DFT results

We ran PBEsol on HSE06 geometries on Ag on Zn's site next to Sn on Zn's site in wurtzite ZnO (space group P63mc) (charge +2, spin 1/2, about C1 symmetry, nucleus: Zn with 4 O at 1.96 to 1.98 Å, 3.47 Å from the atom with the most spin) (remark: the sign means little, as η is near 1) and found that its quadrupole coupling constant of ⁶⁷Zn is 1.46 MHz.